Simulation summary

With r2SCAN, we obtain for the (10-10) surface of PdZn5 in P-62m (16.3 Å film) a density of states within about 0.2 eV of the Fermi energy of 0.197 states/eV per atom.

With PBEsol, we obtain for the (010) surface plane of BaGaSnSb3 in P21/m (4.5 Å film) an average nearest-neighbor distance of 2.801 Å, a distance between the top and bottom atomic planes of the slab of 2.682 Å and a separation of the closest pair of atoms of 2.579 Å.

With HSE06, we obtain for La_{Y} (10-fold site) in Y2NiGe6 in Pm (1 in 8) a density of states within about 0.4 eV of the Fermi energy of 0.217 states/eV per atom.

With r2SCAN, we obtain for V_{Nb}⁰ in K2NbCl6 in P4/mnc (36-atom cell) a density of states within about 0.4 eV of the Fermi energy of 0.497 states/eV per atom.

Calculations on Nb5In in P4/mmm with r2SCAN yield a cell parameter a of 3.418 Å and a unit-cell edge length c of 9.551 Å.

Calculations on Cu2ZnGeS2Se2 in Fmm2 with r2SCAN yield a cell parameter a of 7.620 Å, a b-axis length of 7.725 Å and a unit-cell edge length c of 10.92 Å.

With HSE06, we obtain for RuIrO4 in Cmmm a density of states within about 0.4 eV of the Fermi energy of 0.298 states/eV per atom.

Calculations on Mn_{Nb} in layered LiNbO2 (1 in 8) with PBEsol yield a calculated largest energy gap near the Fermi level of 0.242 eV and a calculated ε(lowest unoccupied) − ε(highest occupied) of 0.120 eV.